- ordered Na0.75Li1.25O [P-43m]: DFT-PBEsol (remark: doubtful) orientationally averaged effective hole mass (harmonic average) 1.566 mₑ
- ordered Ge0.2Si0.8 [R3m], neutral Si-site vacancy (V_{Si}) (site 3 of 8), germanium-rich, 30 atoms/cell: DFT-r2SCAN (remark: doubtful: it includes the strain energy of another functional's geometry) E_f 3.36 eV
- α-Bi2Se3, two-dimensional crystal, number of layers: 1: r2SCAN+D3(BJ) average nearest-neighbor distance ⟨dNN⟩ 2.895 Å, z_max − z_min of the atomic positions 7.005 Å, a-axis length 4.130 Å
- ordered Mg0.5Zn0.5O [C2/m], P-on-O substitution (P_{O}) (next to 3 Mg and 3 Zn), substituted fraction x = 1/16: DFT (LDA) total spin magnetic moment of the cell 1 Bohr magnetons, largest single-site spin moment (m_max) 0.460 Bohr magnetons
- PtSnSe4 [P2/m]: PET-OMat-S (machine-learned potential) (remark: doubtful: it includes the strain energy of another functional's geometry) formation energy from the elements -0.37 eV/atom
- HfNi, (001) film, about 8 Å thick, with Ti for the outermost Hf: DFT-PBEsol density of states N(E) averaged over approximately EF ± 0.2 eV 1.074 states/eV per atom
- zinc-blende CdTe [F-43m], (110) surface, 9.2 Å film: DFT-PBE (remark: doubtful: it includes the strain energy of another functional's geometry) E_surf 0.19 J/m2
- NiCuSeS [P3m1]: SevenNet-l3i5 (machine-learned potential) mean atomic volume 17.5 Å³/atom
- PbSnSTe [R3m], neutral Te vacancy, 28-atom cell, from the pure elements: DFT-PBEsol (remark: doubtful: it includes the strain energy of another functional's geometry) E_f 2.46 eV
- AuPd (11-20) surface [R-3m], 9.8 Å thick: DFT (LDA) average nearest-neighbor distance ⟨dNN⟩ 2.717 Å, extent of the slab's atomic coordinates along the surface normal 8.326 Å, shortest nearest-neighbor distance 2.671 Å
- ordered Sn0.5Ge0.5S [P2_1/m], two-dimensional crystal, number of layers: 1: HSE06@PBE E_vac − E_VBM 5.07 eV
- ordered Sb2S1.5Te1.5 (010) surface [C2/m], 8.2 Å thick: DFT-r2SCAN E_vac − E_VBM 5.01 eV